r2SCAN+rVV10 gives a free-standing (100) film of 6 cation layers cut from polar orthorhombic (Pca21) HfO2 (polar axis c, in-plane lattice relaxed, with areas as cut, bare) (remark: not checked against measurements) an energy of the uncleaved crystal above the bulk monoclinic phase (space group P21/c) of 44.8 meV per cation. PBEsol on r2SCAN+rVV10 geometries gives an isolated slab with 8 metal-atom layers built from bulk P42/nmc ZrO2 in the (100) orientation (orientation given in the axes of a 3.6 × 3.6 × 5.2 Å cell, both faces clean) (remark: not checked against measurements) an energy of the uncleaved crystal above the bulk monoclinic phase (space group P21/c) of 78.7 meV per cation.